Computed values

Ga4Se3S (P3m1), -3% biaxial strain in the (0001) plane | PET-OMAD-S+D3(BJ) (machine-learned potential) | energy relative to the unstrained structure: 17.18 meV per atom | mean in-plane normal stress in the tension-positive convention: -4.369 GPa
S3 Si1 Zn1 (R3c), [0001] axis strained uniaxially by -1% | PBE | energy relative to the unstrained structure: 0.759 meV per atom | longitudinal stress in uniaxial tension (+) or compression (−): -1.223 GPa
Mo2N (I41/amd), +1% biaxial strain in the (110) plane | PET-OMat-S (machine-learned potential) | energy relative to the unstrained structure: 3.136 meV per atom | mean in-plane normal stress in the tension-positive convention: 4.159 GPa
ordered Mg0.5Zn0.5O (R-3m), (0001) in-plane biaxial strain of -3% | rigid-ion Morse (force field) | energy relative to the unstrained structure: 20.88 meV per atom | mean in-plane normal stress in the tension-positive convention: -12.63 GPa
Hf2Ta3C5 (C2/m), -1% uniaxial strain along [010] | PBE (remark: doubtful) | energy relative to the unstrained structure: 2.650 meV per atom
Ge1 N2 O1 Si1 (P21), (100) in-plane biaxial strain of +0.75% | PBE | energy relative to the unstrained structure: 0.829 meV per atom | mean in-plane normal stress in the tension-positive convention: 1.604 GPa
Al2 Bi1 La1 O6 (I-42m), +1.5% biaxial strain parallel to (001), zero out-of-plane strain | PBE | energy relative to the unstrained structure: 5.562 meV per atom | mean in-plane normal stress in the tension-positive convention: 5.557 GPa
Pb2SSe (R-3m), +1.5% biaxial strain in the (0001) plane | PBEsol | energy relative to the unstrained structure: 2.818 meV per atom | mean in-plane normal stress in the tension-positive convention: 1.133 GPa
GeSe (germanium(II) selenide), ultrathin sheet, uniaxial ε = +1.5% along the shortest lattice translation | LDA | energy relative to the unstrained structure: 1.205 meV per atom | σ2D (uniaxial, tensile positive): 0.647 N/m
Mo1 Nb1 Pt6 (P-6m2), +2% strain along [0001], no Poisson relaxation | PET-OMat-S (machine-learned potential) | energy relative to the unstrained structure: 7.431 meV per atom | longitudinal stress in uniaxial tension (+) or compression (−): 7.253 GPa
BiTeI (bismuth tellurium iodide), ultrathin sheet, biaxially strained in plane by -0.75% | PBE | energy relative to the unstrained structure: 0.709 meV per atom | mean normal membrane stress (tension positive): -0.265 N/m
Hf1 Si1 Ta1 (Amm2), [010] axis strained uniaxially by +3% | CHGNet 0.3.0 (machine-learned potential) | energy relative to the unstrained structure: 3.729 meV per atom | longitudinal stress in uniaxial tension (+) or compression (−): 2.284 GPa
CLYC (caesium lithium yttrium chloride), [001] axis strained uniaxially by -1.6% | PET-OMat-S (machine-learned potential) | energy relative to the unstrained structure: 0.323 meV per atom | longitudinal stress in uniaxial tension (+) or compression (−): -0.228 GPa
trigonal LaSc3B4O12, [1-100] axis strained uniaxially by -2% | PET-OMat-S (machine-learned potential) | energy relative to the unstrained structure: 1.967 meV per atom | longitudinal stress in uniaxial tension (+) or compression (−): -2.894 GPa
Au1 In4 (C2/m), +2% biaxial strain parallel to (100), zero out-of-plane strain | PET-OMAD-S (machine-learned potential) | energy relative to the unstrained structure: 5.926 meV per atom | mean in-plane normal stress in the tension-positive convention: 1.830 GPa
SnGe (P-6m2), +1% biaxial strain in the (11-20) plane | GFN1-xTB (tight binding) | energy relative to the unstrained structure: 1.909 meV per atom | mean in-plane normal stress in the tension-positive convention: 1.044 GPa
ordered Mg0.25Cd0.25Zn0.5S (P3m1), [0001] axis strained uniaxially by +3% | MACE-MPA-0 (machine-learned potential) | energy relative to the unstrained structure: 5.658 meV per atom | longitudinal stress in uniaxial tension (+) or compression (−): 2.732 GPa
Fe1 Mn1 Ni2 (Pmmm), applied [010]–[001] shear of +2.4% | MEAM (force field) (remark: not the ground state) | energy relative to the unstrained structure: 1.630 meV per atom | τ_shear: 1.875 GPa
Co1 Ni1 Si4 (R-3m), -2.4% biaxial strain parallel to (11-20), zero out-of-plane strain | PET-OMAD-S (machine-learned potential) | energy relative to the unstrained structure: 19.58 meV per atom | mean in-plane normal stress in the tension-positive convention: -10.60 GPa
SnSiO4 (Cmmm), +2% biaxial strain in the (010) plane | MACE-MPA-0 (machine-learned potential) | energy relative to the unstrained structure: 16.55 meV per atom | mean in-plane normal stress in the tension-positive convention: 12.36 GPa
ordered Hf0.5Zr0.5O2 (P-4m2), applied [110]–[001] shear of +3.38% | SevenNet-0+D3(BJ) (machine-learned potential) | energy relative to the unstrained structure: 0.593 meV per atom | τ_shear: 0.586 GPa
ordered Hf0.25Ti0.75O2 (Pm), (001) in-plane biaxial strain of +2% | PET-OMAD-S (machine-learned potential) | energy relative to the unstrained structure: 2.508 meV per atom | mean in-plane normal stress in the tension-positive convention: 1.287 GPa
ordered Ba0.5Sr0.5Bi3 (P4/mmm), -3% strain along [100], no Poisson relaxation | PET-OMAD-S (machine-learned potential) | energy relative to the unstrained structure: 6.009 meV per atom | longitudinal stress in uniaxial tension (+) or compression (−): -2.092 GPa
La5Si5I3 (C2/m), -2% biaxial strain in the (001) plane | PET-OMat-S (machine-learned potential) | energy relative to the unstrained structure: 5.486 meV per atom | mean in-plane normal stress in the tension-positive convention: -1.526 GPa
In1 O4 Sc1 Zn1 (R3m), (0001) in-plane biaxial strain of +1% | LDA | energy relative to the unstrained structure: 2.357 meV per atom | mean in-plane normal stress in the tension-positive convention: 3.261 GPa
BaCeNCl3 (Ima2), +3.6% biaxial strain in the (001) plane, other dimensions held | PBE | energy relative to the unstrained structure: 6.321 meV per atom | mean in-plane normal stress in the tension-positive convention: 1.006 GPa
ordered In0.5Ga0.5Se, ultrathin sheet, uniaxial ε = +2% along the shortest lattice translation | PBEsol | energy relative to the unstrained structure: 2.066 meV per atom | σ2D (uniaxial, tensile positive): 1.081 N/m
ordered Hg0.25Zn0.75S0.5Te0.5 (P3m1), (0001) in-plane biaxial strain of -3% | PBEsol | energy relative to the unstrained structure: 16.12 meV per atom | mean in-plane normal stress in the tension-positive convention: -3.444 GPa
ordered NbAs0.5P0.5 (Imm2), (001) in-plane biaxial strain of +2% | PBE | energy relative to the unstrained structure: 13.41 meV per atom | mean in-plane normal stress in the tension-positive convention: 6.344 GPa
ordered In0.2Ga0.8As (R3m), [1-100] axis strained uniaxially by +0.8% | PBE | energy relative to the unstrained structure: 0.395 meV per atom | longitudinal stress in uniaxial tension (+) or compression (−): 0.717 GPa
C1 La1 Lu1 O1 (R3m), +3% strain along [0001], no Poisson relaxation | SevenNet-0 (machine-learned potential) | energy relative to the unstrained structure: 6.627 meV per atom | longitudinal stress in uniaxial tension (+) or compression (−): 3.970 GPa
Ge1 In2 O7 Si1 (Cm), (100) in-plane biaxial strain of -1.5% | MACE-MPA-0 (machine-learned potential) | energy relative to the unstrained structure: 3.528 meV per atom | mean in-plane normal stress in the tension-positive convention: -2.928 GPa